DFT results

Compound  Space group  System  Functional  Result
As3 Ca2 Mg1 Rh4  P-4m2, #115  P substitutional on As (4-fold site), 1 out of 12  DFT-HSE06  near-Fermi-level density of states (DOS, window half-width ≈ 0.4 eV) 0.277 states/eV per atom
Co3 La3 Sb1  P63/m, #176  (0001) face, 4.2 Å slab  PBEsol+DMFT  largest paramagnetic-state d-shell local moment at long times 0.160 μB; highest instantaneous on-site magnetic moment of the d electrons 1.377 μB